Simulation summary

Ti2TaNbO8 in Immm by MACE-MPA-0 (machine-learned potential) → transverse speed of sound in a polycrystal 3.607 km/s, elastic Debye temperature 533.3 K
GeO₁₂Si₄Sn in #5 by rigid-ion Morse (force field) → transverse speed of sound in a polycrystal 2.703 km/s, elastic Debye temperature 365.8 K